With GGA-PBEsol, we obtain for the (101) surface of RhPb2 (I4/mcm) (4.4 Å film) a surface energy of 0.77 J/m2.
Calculations on the monoclinic indium tantalate (001) surface (7.8-Å-thick slab) with optB88-vdW (remark: doubtful: it includes the strain energy of another functional's geometry) yield a surface energy of 1.66 J/m2.
Calculations on the (110) facet of Ni-In-Bi compound Ni3In2Bi2 (C2/m) (7.9-Å-thick slab) with r²SCAN (remark: doubtful: it includes the strain energy of another functional's geometry) yield a surface energy of 0.89 J/m2.
Calculations on the B20 PtAl (001) surface (P2_13) (7.3-Å-thick slab) with PET-OMat-S (machine-learned potential) yield a surface energy of 1.37 J/m2.
Calculations on the (11-20) surface of MgCdSe2 (R3m) (4.3 Å film) with GGA-PBE yield a surface energy of 0.29 J/m2.
Calculations on the (10-10) facet of Zr2NbN3 (zirconium niobium nitride) (P-3m1) (5.5-Å-thick slab) with GGA-PBEsol yield a surface energy of 2.66 J/m2.
Calculations on the WC-type tantalum nitride (11-20) surface (8.8-Å-thick slab) with GGA-PBE (remark: doubtful: it includes the strain energy of another functional's geometry) yield a surface energy of 3.13 J/m2.
Calculations on the ordered Si1.5Ge0.5C (100) surface (I-4m2) (8.2-Å-thick slab) with GGA-PBE (remark: doubtful: it includes the strain energy of another functional's geometry) yield a surface energy of 1.14 J/m2.
With PBE+D3, we obtain for the ordered AlP0.5As0.5 (11-20) surface (R3m) (7.9-Å-thick slab) (remark: doubtful: it includes the strain energy of another functional's geometry) a surface energy of 1.00 J/m2.
Calculations on the ReSTe (001) surface (F-43m) (5.1-Å-thick slab) with r²SCAN (remark: doubtful: it includes the strain energy of another functional's geometry) yield a surface energy of 0.59 J/m2.
With GGA-PBE, we obtain for the (11-20) facet of Na3YCl6 (sodium yttrium chloride) (R-3) (3.5-Å-thick slab) (remark: doubtful: it includes the strain energy of another functional's geometry) a surface energy of 0.26 J/m2.
Calculations on the ordered Sn0.5Si0.5O2 (100) surface (Pmn2_1) (4.4-Å-thick slab) with GGA-PBE (remark: doubtful: it includes the strain energy of another functional's geometry) yield a surface energy of 1.40 J/m2.
With revTPSS, we obtain for the alpha-sodium disulfide (10-10) surface (P-62m) (17.7-Å-thick slab) (remark: doubtful: it includes the strain energy of another functional's geometry) a surface energy of 0.44 J/m2.
With rigid-ion Morse (force field), we obtain for the α-lithium oxide (111) surface (7.9-Å-thick slab) a surface energy of 0.65 J/m2.
With GGA-PBE, we obtain for the Hg2PBr (11-20) surface (R3m) (6.5-Å-thick slab) a surface energy of 0.04 J/m2.
With AM05, we obtain for the ordered Sn0.8Ge0.2Se0.2Te0.8 (11-20) surface (R3m) (8.7-Å-thick slab) (remark: doubtful: it includes the strain energy of another functional's geometry) a surface energy of 0.26 J/m2.
With revPBE, we obtain for the (100) facet of YTiGe (yttrium titanium germanide) (P4/nmm) (6.0-Å-thick slab) (remark: doubtful: it includes the strain energy of another functional's geometry) a surface energy of 1.57 J/m2.
In experiments on Co (Fm-3m), the mean surface energy is 1.95 J/m² (solid-vapour, near melting point). Calculations on the (001) facet of Co (cobalt) (Fm-3m) (19.3-Å-thick slab) with LDA (remark: doubtful: it includes the strain energy of another functional's geometry) yield a surface energy of 3.20 J/m2.
With PET-MAD-S 1.6 (machine-learned potential), we obtain for the TiGeSi (001) surface (C2/c) (4.4-Å-thick slab) a surface energy of 1.68 J/m2.
With GGA-PBEsol, we obtain for the Cd3SeTe2 (010) surface (Imm2) (6.7-Å-thick slab) a surface energy of 0.30 J/m2.
With LDA, we obtain for the CuInPI (11-20) surface (R3m) (18.6-Å-thick slab) a surface energy of 0.53 J/m2.
Calculations on the zinc blende indium antimonide (110) surface (F-43m) (13.8-Å-thick slab) with r²SCAN (remark: doubtful: it includes the strain energy of another functional's geometry) yield a surface energy of 0.45 J/m2.
With GGA-PBEsol, we obtain for the (10-10) surface of 1T-RhTe2 (P-3m1) (10.2 Å film) a surface energy of 0.83 J/m2.
With MACE-MPA-0 (machine-learned potential), we obtain for the (001) facet of ZnSiO3 (zinc metasilicate) (C2/m) (16.6-Å-thick slab) a surface energy of 0.67 J/m2.